DFT results

Compound	System	Method	Remark	Result
amorphous In-Ga oxide (In:Ga = 2:1)	In atom (bonded to 5 O at 2.03 to 2.19 Å), defect-free, quenched sample 4	r2SCAN	such values missed their lab check, which had only other elements; a learned potential made the glass; the sign means little, as η is near 1	quadrupole coupling constant C_Q of ¹¹⁵In -324 MHz; asymmetry η_Q of the quadrupole coupling tensor 0.99
bare RuO2(110) surface	ordered monolayer of the carboxylic acid C19H38O2 (R-COOH → RCOO* + H*, R = octadecyl, H* on a surface anion), 5.1 molecules per nm², 2 per cell	rev-vdW-DF2	this kind of calculation missed its lab check; r2SCAN+rVV10's magnetism here may be an artefact; not every molecule is bonded to the surface; protons moved, so the layer isn't quite the equation's product; without spin, though the layer may be magnetic	d_SAM (top uncoated-surface atom to top adsorbate atom, excl. H) 21.0 angstrom